Calculated properties

crystal, system, method, remark, result
amorphous HfO2 with 6.7 OH per nm², "reaction O-H* + SiH3Cl → O-SiH3* + HCl, 1.19 nm² cell, gas at 10 Pa", transition-state theory on HSE06-D3(BJ)//r2SCAN+rVV10, r2SCAN+rVV10 missed its lab check on sticking probabilities; a lower path may exist; one patch of a glass that a learned potential made; other bonds change too, "log10 of the site-normalized net reaction rate in s⁻¹ at 150 °C, with competing channels neglected -3.2; log10 of the site-normalized net reaction rate in s⁻¹ at 250 °C, with competing channels neglected -2.5; log10 of the site-normalized net reaction rate in s⁻¹ at 350 °C, with competing channels neglected -2.1; log10 of the site-normalized net reaction rate in s⁻¹ at 450 °C, with competing channels neglected -1.7"
bare Ru(0001), "reaction [C5H14NSi]* + CoCp2 → C5H5* + [C5H14NSi]Co(C5H5)* (CoCp2 = bis(cyclopentadienyl)cobalt) at a full inhibitor layer of (dimethylamino)trimethylsilane (bound by SiMe3(NMe2) → SiC5H14N* + ½ H2; 1.9 per nm²), 1.57 nm² cell, gas at 10 Pa", transition-state theory on optB88-vdW//r2SCAN+rVV10, "not checked against measurements; from a constrained structure, not a true saddle; its electronic state is in doubt; the final products' energy is unknown; with estimated vibrations", "log10 of the site-normalized net reaction rate in s⁻¹ at 150 °C, with competing channels neglected -38.9; log10 of the site-normalized net reaction rate in s⁻¹ at 250 °C, with competing channels neglected -31.6; log10 of the site-normalized net reaction rate in s⁻¹ at 350 °C, with competing channels neglected -26.7"
bare Cu(111) slab, "reaction C4H7O2* → C4H7O* + O* at a full inhibitor layer of butanoic acid (bound by nPrCOOH → C4H7O2* + ½ H2; 6.1 per nm²), simulation cell cross-section 1.48 nm²", transition-state theory on r2SCAN+rVV10, "this method missed its lab check on layers' densities and losses; faster ways of decomposing weren't searched; the product can fall back, so it assumes a further step that takes 1 s; the products may lie far above their lowest places; with estimated vibrations", "log10 of the site-normalized net reaction rate in s⁻¹ at 150 °C, with competing channels neglected -20.3; log10 of the site-normalized net reaction rate in s⁻¹ at 250 °C, with competing channels neglected -16.4; log10 of the site-normalized net reaction rate in s⁻¹ at 350 °C, with competing channels neglected -13.8; log10 of the site-normalized net reaction rate in s⁻¹ at 450 °C, with competing channels neglected -12.0"
clean TiN(100) surface, "reaction HfCl4 → HfCl3* + Cl* at a full inhibitor layer of aniline (bound by aniline → C6H6N* + ½ H2; 4.5 per nm²), less one molecule per cell,, supercell area 1.78 nm², p_gas = 10 Pa", transition-state theory on rev-vdW-DF2//r2SCAN+rVV10, "not checked against measurements; from a constrained structure, not a true saddle; the top may be a constrained point on the way into the layer; with estimated vibrations", "log10 of the site-normalized net reaction rate in s⁻¹ at 150 °C, with competing channels neglected -1.3; log10 of the site-normalized net reaction rate in s⁻¹ at 250 °C, with competing channels neglected -1.2; log10 of the site-normalized net reaction rate in s⁻¹ at 350 °C, with competing channels neglected -1.1"
amorphous Al₂O₃ surface bearing 7.2 OH groups per nm², "reaction O-H* + MoO2Cl2 → O-MoO2Cl* + HCl at a full inhibitor layer of butylsilane (bound by SiH3(nBu) + H* → SiC4H11* + H2; 2.7 per nm²), supercell area 1.11 nm², p_gas = 10 Pa", transition-state theory on HSE06-D3(BJ)//r2SCAN+rVV10, not checked against measurements; one patch of a glass that a learned potential made; the slab has a lower form; with estimated vibrations, "log10 of the site-normalized net reaction rate in s⁻¹ at 250 °C, with competing channels neglected 3.7; log10 of the site-normalized net reaction rate in s⁻¹ at 400 °C, with competing channels neglected 2.7; log10 of the site-normalized net reaction rate in s⁻¹ at 550 °C, with competing channels neglected 2.0"
amorphous SiO₂ surface bearing 4.1 OH groups per nm², "reaction O-[C3H9Si]* + ZrCp(NMe2)3 → O-Zr(C5H5)(NMe2)2* + [C3H9Si]NMe2 (ZrCp(NMe2)3 = (cyclopentadienyl)tris(dimethylamido)zirconium) at a full inhibitor layer of (dimethylamino)trimethylsilane (bound by SiMe3(NMe2) + H* → SiC3H9* + C2H7N; 2.8 per nm²), less one molecule per cell,, supercell area 1.45 nm², p_gas = 10 Pa", transition-state theory on r2SCAN+rVV10, "not checked against measurements; a higher saddle may lie on the way; a spectator ligand has slipped on or left its metal; from a constrained structure, not a true saddle; one patch of a glass that a learned potential made; the slab has a lower form; with estimated vibrations", "log10 of the site-normalized net reaction rate in s⁻¹ at 150 °C, with competing channels neglected -27.7; log10 of the site-normalized net reaction rate in s⁻¹ at 250 °C, with competing channels neglected -23.1; log10 of the site-normalized net reaction rate in s⁻¹ at 350 °C, with competing channels neglected -19.9"
bare W(110), "reaction [C4H9S]* + SiH(NMe2)3 → NMe2* + [C4H9S]SiH(NMe2)2 (SiH(NMe2)3 = tris(dimethylamino)silane) at a full inhibitor layer of butanethiol (bound by BuSH → C4H9S* + ½ H2; 6.1 per nm²), 1.48 nm² cell, gas at 10 Pa", transition-state theory on optB88-vdW//r2SCAN+rVV10, "not checked against measurements; from a constrained structure, not a true saddle; the final products' energy is unknown; with estimated vibrations", "log10 of the site-normalized net reaction rate in s⁻¹ at 150 °C, with competing channels neglected -117.7; log10 of the site-normalized net reaction rate in s⁻¹ at 250 °C, with competing channels neglected -96.0; log10 of the site-normalized net reaction rate in s⁻¹ at 350 °C, with competing channels neglected -81.2"
"wurtzite CoO(0001) with 5.7 bridging OH per nm² (a model of cobalt's native oxide), carrying the product of Ru(EtCp)2 → C14H17Ru* + H* (by C-H scission, and then H2O leaves to the gas, taking the surface's OH with it)", "reaction Ru(EtCp)(C7H8)* + H2 → RuH(C7H8)* + EtCpH, supercell area 1.40 nm², p_gas = 10 Pa", transition-state theory on optB88-vdW//r2SCAN+rVV10, not checked against measurements; a higher saddle may lie on the way; a lower path may exist; a spin crossing wasn't calculated; other bonds change too; the precursor's own reaction is doubtful; this method nearly closes the oxide's gap, "log10 of the site-normalized net reaction rate in s⁻¹ at 150 °C, with competing channels neglected -14.9; log10 of the site-normalized net reaction rate in s⁻¹ at 250 °C, with competing channels neglected -10.5; log10 of the site-normalized net reaction rate in s⁻¹ at 350 °C, with competing channels neglected -7.7; log10 of the site-normalized net reaction rate in s⁻¹ at 450 °C, with competing channels neglected -6.0"